{"formula": "GaHg", "sg": "P213", "case": "(001) surface, 5.7 Å film", "xc": "PET-OMat-S (machine-learned potential)", "γ_surf [J m-2]": 0.18}
{"formula": "wilkmanite (trinickel tetraselenide)", "sg": "C2/m, No. 12", "case": "(0 0 1)-oriented surface, 10.5 Å thick", "xc": "PW91", "γ_surf [J m-2]": 0.98}
{"formula": "(1 1 0) cristobalite-like germanium diselenide surface", "sg": "I-42d, No. 122", "case": "8.2 Å thick", "xc": "PET-OMat-S (machine-learned potential)", "γ_surf [J m-2]": 0.39}
{"formula": "(11-20) NbTaC surface", "sg": "P3m1, No. 156", "case": "4.7 Å thick", "xc": "PET-OMAD-S (machine-learned potential)", "γ_surf [J m-2]": 3.26}
{"formula": "kotulskite (PdTe)", "sg": "P63/mmc", "case": "(11-20) surface, 6.3 Å film", "xc": "LDA", "remark": "doubtful: it includes the strain energy of another functional's geometry", "γ_surf [J m-2]": 0.79}
{"formula": "(1 1 0) BiPb surface", "sg": "P4/mmm, No. 123", "case": "15.0 Å thick", "xc": "PBE", "γ_surf [J m-2]": 0.35}
{"formula": "(10-10) hexagonal diplatinum silicide surface", "case": "11.2 Å thick", "xc": "LDA", "remark": "doubtful: it includes the strain energy of another functional's geometry", "γ_surf [J m-2]": 2.08}
{"formula": "(11-20) ZnCdMgO3 surface", "sg": "P3m1, No. 156", "case": "6.3 Å thick", "xc": "PBE", "γ_surf [J m-2]": 1.16}
{"formula": "(1 1 1) CoSr2H6 surface", "sg": "Fm-3m, No. 225", "case": "8.6 Å thick", "xc": "PBEsol", "remark": "doubtful: it includes the strain energy of another functional's geometry", "γ_surf [J m-2]": 0.59}
{"formula": "(0 0 1) BaSiN2 surface", "sg": "Cmce, No. 64", "case": "7.6 Å thick", "xc": "PBEsol", "γ_surf [J m-2]": 1.47}
{"formula": "(0001) trivanadium tetrasulfide surface", "sg": "P63/m, No. 176", "case": "8.0 Å thick", "xc": "r2SCAN", "γ_surf [J m-2]": 1.01}
{"formula": "(10-10) Ta2HfO6 surface", "sg": "P-3m1, No. 164", "case": "9.4 Å thick", "xc": "r2SCAN", "remark": "doubtful: it includes the strain energy of another functional's geometry", "γ_surf [J m-2]": 0.86}
{"formula": "zinc-blende GaSb", "sg": "F-43m", "case": "(110) surface, 13.2 Å film", "xc": "PET-OMat-S (machine-learned potential)", "γ_surf [J m-2]": 0.44}
{"formula": "(1 1 1) fcc palladium surface", "case": "17.9 Å thick", "xc": "PBEsol", "γ_surf [J m-2]": 1.65, "experiment": "Pd (fcc, Fm-3m): mean surface energy 2.1 J/m²"}
{"formula": "(0 0 1) r-Al2Ti surface", "case": "18.1 Å thick", "xc": "SevenNet-l3i5 (machine-learned potential)", "γ_surf [J m-2]": 1.46}
{"formula": "(1 1 0) Rb2Se3 surface", "sg": "Cmc21, No. 36", "case": "12.5 Å thick", "xc": "PBEsol", "γ_surf [J m-2]": 0.18}
{"formula": "GeSiO4", "sg": "P21", "case": "(001) surface, 21.1 Å film", "xc": "LDA", "remark": "doubtful: it includes the strain energy of another functional's geometry", "γ_surf [J m-2]": 1.81}
{"formula": "TiCrC2", "sg": "R-3m", "case": "(11-20) surface, 8.8 Å film", "xc": "PBEsol", "remark": "doubtful", "γ_surf [J m-2]": 3.07}
{"formula": "(11-20) AlCu surface", "sg": "R-3m, No. 166", "case": "5.5 Å thick", "xc": "PET-MAD-S 1.6 (machine-learned potential)", "γ_surf [J m-2]": 1.38}
{"formula": "(11-20) Ca2BaSb2 surface", "sg": "P-3m1, No. 164", "case": "10.2 Å thick", "xc": "LDA", "γ_surf [J m-2]": 0.68}
{"formula": "WMoGe4", "sg": "Cmme", "case": "(110) surface, 6.1 Å film", "xc": "PBEsol", "γ_surf [J m-2]": 1.93}
{"formula": "(0 1 0) Al3Ag surface", "sg": "P2/c, No. 13", "case": "11.5 Å thick", "xc": "EAM (force field)", "γ_surf [J m-2]": 1.06}
{"formula": "(1 1 0) CsCl-type FeCo surface", "case": "7.9 Å thick", "xc": "PET-OMat-S (machine-learned potential)", "γ_surf [J m-2]": 2.32}
{"formula": "(1 0 0) C54 titanium disilicide surface", "sg": "Fddd, No. 70", "case": "7.2 Å thick", "xc": "PET-OMat-S (machine-learned potential)", "γ_surf [J m-2]": 2.01}